DFT results

monoclinic hafnium oxide (space group P2₁/c, #14), Asᵢ center, in the lowest form on its migration path; hybrid DFT (HSE06) (remark: not checked against measurements); relaxation volume for q = -1, E_F at the VBM: 11.0 Å3; relaxation volume in charge state -1 with the Fermi level at the conduction band minimum: 10.9 Å3
4H-silicon carbide, Bᵢ center, in the lowest form on its migration path; DFT-PBEsol (remark: a rival form or path lies close; not checked against measurements); relaxation volume for q = +3, E_F at the VBM: 2.1 Å3; relaxation volume in charge state +3 with the Fermi level at the conduction band minimum: 2.6 Å3
cubic aluminum arsenide, As_Al center, in its lowest form at each charge; DFT (r2SCAN) (remark: not checked against measurements); defect relaxation volume for q = 0: 9.1 Å3; slope of the defect formation energy versus biaxial strain in the (001) plane (tensile positive) for charge state 0: -45 meV/%; strain derivative of the defect formation energy under uniaxial tension along [110], charge state 0: -22 meV/%
beta-silicon nitride (space group P6₃/m, #176), (P_Si–B_Si) defect complex, in its lowest form at each charge; DD-r2SCAN (remark: not checked against measurements); defect relaxation volume for q = 0: -10.0 Å3; slope of the defect formation energy versus biaxial strain in the (001) plane (tensile positive) for charge state 0: 261 meV/%; strain derivative of the defect formation energy for uniaxial stress along [100] (tensile strain positive), charge state 0, minimum over defect orientations: 69 meV/%; highest slope of formation energy vs. tensile strain among defect orientations, uniaxial stress along [100], charge 0: 85 meV/%
c-boron nitride, (V_B–O_N) defect complex, in its lowest form at each charge; DD-r2SCAN (remark: not checked against measurements); relaxation volume for q = -1, E_F at the VBM: 1.1 Å3; relaxation volume in charge state -1 with the Fermi level at the conduction band minimum: 0.5 Å3; biaxial strain coefficient of the defect formation energy ((001) plane, tensile positive), lowest value over all orientations, charge state -1, Fermi energy at the valence-band edge: -74 meV/%; biaxial strain coefficient of the defect formation energy ((001) plane, tensile positive), highest value over all orientations, charge state -1, Fermi energy at the valence-band edge: -32 meV/%; minimum ∂E_form/∂ε over orientations, uniaxial tension along [110] with lateral relaxation, charge state -1, Fermi level at E_v: -59 meV/%; maximum strain derivative of the defect formation energy over orientations, uniaxial tension along [110], charge state -1, Fermi level at the VBM: 12 meV/%
Pd (space group Fm-3m), interstitial N, most stable site without zero-point energy, N next to 4 Pd; DFT (r2SCAN) (remark: run without spin, though r2SCAN would give the crystal moments; rough, from a coarse k-mesh); relaxation volume ΔV_rel: 11.7 Å3
zinc-blende gallium phosphide, Cl_P center, in its lowest form at each charge; DD-r2SCAN (remark: not checked against measurements); relaxation volume for q = +2, E_F at the VBM: 12.5 Å3; relaxation volume in charge state +2 with the Fermi level at the conduction band minimum: 6.8 Å3; dΔE_f/dε for (001) in-plane biaxial strain (positive in tension), q = +2, ε_F = 0 at the VBM: -81 meV/%; dE^f/dε under [110] uniaxial tension, charge state +2, E_F = E_V: -40 meV/%
wurtzite gallium nitride, Si_N center, in its lowest form at each charge; DFT (r2SCAN) (remark: not checked against measurements); defect relaxation volume for q = 0: 17.3 Å3; slope of the defect formation energy versus biaxial strain in the (001) plane (tensile positive) for charge state 0: -275 meV/%; strain derivative of the defect formation energy for uniaxial stress along [100] (tensile strain positive), charge state 0, minimum over defect orientations: -136 meV/%; highest slope of formation energy vs. tensile strain among defect orientations, uniaxial stress along [100], charge 0: -71 meV/%
Al3Nb (space group I4/mmm), W on Al's site, the 4d Al site, D022 structure; DFT (r2SCAN); point-defect relaxation volume from a 256-site supercell calculation: 3.9 Å3; shortest defect–Al distance: 2.74 Å; Bader charge on the W point-defect atom: -2.14 e
fcc nickel, Ir_Ni center; RPBE (remark: this method missed its lab check); relaxation volume ΔV_rel: 4.5 Å3; dE_f/dε for biaxial strain in the (111) plane, tension positive: -71 meV/%; strain derivative of the defect formation energy under uniaxial tension along [100]: -14 meV/%
zinc-blende GeSi, S_Si center, an ordered alloy, in its lowest form at each charge; DD-r2SCAN (remark: not checked against measurements); relaxation volume for q = +1, E_F at the VBM: 4.5 Å3; relaxation volume in charge state +1 with the Fermi level at the conduction band minimum: 1.8 Å3; dΔE_f/dε for (001) in-plane biaxial strain (positive in tension), q = +1, ε_F = 0 at the VBM: -31 meV/%; dE^f/dε under [110] uniaxial tension, charge state +1, E_F = E_V: -15 meV/%
Ir (space group Fm-3m), Bi on Ir's site; DFT (r2SCAN); point-defect relaxation volume from a 216-site supercell calculation: 8.8 Å3; shortest defect–Ir distance: 2.79 Å; Bader charge on the Bi point-defect atom: 0.95 e
hcp ruthenium (space group P6₃/mmc, #194), (V_Ru–Cu_Ru) defect complex, in the lowest form on its migration path; DFT-PBEsol (remark: this method missed its lab check); relaxation volume ΔV_rel: -5.1 Å3
cubic gallium arsenide, Cu_Ga center, in its lowest form at each charge; DFT (r2SCAN); relaxation volume for q = -1, E_F at the VBM: -5.4 Å3; relaxation volume in charge state -1 with the Fermi level at the conduction band minimum: -23.2 Å3; biaxial strain coefficient of the defect formation energy ((001) plane, tensile positive), lowest value over all orientations, charge state -1, Fermi energy at the valence-band edge: -27 meV/%; biaxial strain coefficient of the defect formation energy ((001) plane, tensile positive), highest value over all orientations, charge state -1, Fermi energy at the valence-band edge: 56 meV/%; minimum ∂E_form/∂ε over orientations, uniaxial tension along [110] with lateral relaxation, charge state -1, Fermi level at E_v: -13 meV/%; maximum strain derivative of the defect formation energy over orientations, uniaxial tension along [110], charge state -1, Fermi level at the VBM: 27 meV/%
zircon-type hafnium silicate, (V_O–F_O) defect complex, in its lowest form at each charge; DFT (r2SCAN) (remark: not checked against measurements); relaxation volume for q = +3, E_F at the VBM: 4.9 Å3; relaxation volume in charge state +3 with the Fermi level at the conduction band minimum: 16.8 Å3; dΔE_f/dε for (001) in-plane biaxial strain (positive in tension), q = +3, ε_F = 0 at the VBM: -98 meV/%; minimum ∂E_form/∂ε over orientations, uniaxial tension along [100] with lateral relaxation, charge state +3, Fermi level at E_v: -85 meV/%; maximum strain derivative of the defect formation energy over orientations, uniaxial tension along [100], charge state +3, Fermi level at the VBM: -8 meV/%
m-zirconia, Au_Zr center, in its lowest form at each charge; hybrid DFT (HSE06) (remark: not checked against measurements); relaxation volume for q = +1, E_F at the VBM: 0.2 Å3; relaxation volume in charge state +1 with the Fermi level at the conduction band minimum: -0.4 Å3; dΔE_f/dε for (001) in-plane biaxial strain (positive in tension), q = +1, ε_F = 0 at the VBM: 118 meV/%; dE^f/dε under [100] uniaxial tension, charge state +1, E_F = E_V: 24 meV/%